Calculated properties

With r²SCAN+rVV10, we obtain for Y6NiBr10 (001) [P-1, #2] (8.3 Å slab) a calculated energy band gap of 0.82 eV.

With HISS+SOC, we obtain for a (311)-oriented slab of purple gold (AuAl2) (thickness ≈ 13 Å, Sn substituted for the outermost Al) a calculated energy band gap of 0.00 eV.

Calculations on a (100)-oriented slab of FePt2Ni (thickness ≈ 9 Å, Co substituted for the outermost Fe) with HSE06 yield a calculated energy band gap of 0.00 eV.

With HISS, we obtain for V2MoAu [P4/mmm] a calculated energy band gap of 0.00 eV.

Calculations on the (101) surface of Ba2TeH2 [I4/mmm] (12.4 Å film) with r2SCAN yield a calculated energy band gap of 2.10 eV.

Calculations on a (001) film of ZnInGa (about 12 Å thick (on the ordered crystal's own axes)) with HSE06 yield a calculated energy band gap of 0.00 eV.

With r²SCAN+SOC, we obtain for Ag3Pd2Sn [C2, #5] a calculated energy band gap of 0.00 eV.

With HSE06, we obtain for Sc3As2Se (001) [Immm, #71] (11.5 Å slab) a calculated energy band gap of 0.00 eV.

With MS-PBEl, we obtain for CrRh2 (110) [I4/mmm, #139] (9.4 Å slab) a calculated energy band gap of 0.00 eV.

Calculations on SrLa4 [I4/mmm, #139] with HSE06 yield a calculated energy band gap of 0.00 eV.

Calculations on a (110)-oriented slab of Mg4ZnGa (~12 Å thick) with WC yield a calculated energy band gap of 0.00 eV.

Calculations on CaY2Ru (110) [P4/mmm, #123] (12.0 Å slab) with HSE06 yield a calculated energy band gap of 0.00 eV.

Calculations on Cd4TeSe3 [P-43m, #215] with PBEsol yield a calculated energy band gap of 0.42 eV.

Calculations on Zr2CrTi2Mn [Cmcm, #63] with HISS (remark: doubtful: it relaxed to a cell whose proportions differ from the given one's by over 8%) yield a calculated energy band gap of 0.00 eV.

With r2SCAN, we obtain for YAlC [Cmcm, #63] a calculated energy band gap of 0.00 eV.

Calculations on the (100) surface of SrAuIn [Pnma] (11.5 Å film) with HSE06 yield a calculated energy band gap of 0.00 eV.

With HSE06, we obtain for YPdGe2 [P21/m, #11] a calculated energy band gap of 0.00 eV.

With DD-r²SCANH, we obtain for YSc3Al2N6 [Cm, #8] a calculated energy band gap of 1.67 eV.

Calculations on the (100) surface of Mg2HgZnS4 [I-42m] (14.2 Å film) with HSE06 yield a calculated energy band gap of 2.86 eV.

With r²SCAN+D3(BJ), we obtain for an isolated sheet of In5GaTeSe5 [Cm, #8] (1-layer) a calculated energy band gap of 1.77 eV.

Calculations on the (010) surface of CaLaCuTe3 [P21/m] (8.6 Å film) with r²SCAN+rVV10 yield a calculated energy band gap of 1.51 eV.

Calculations on an isolated sheet of CaFAt [P4/nmm, #129] (1-layer) with HSEsol yield a calculated energy band gap of 4.10 eV.

Calculations on BaIr2As2 (100) [I4/mmm, #139] (8.1 Å slab) with PBEsol yield a calculated energy band gap of 0.00 eV.

With PBEsol, we obtain for Rb2NiCl5 (100) [I4mm, #107] (14.1 Å slab) a calculated energy band gap of 0.47 eV.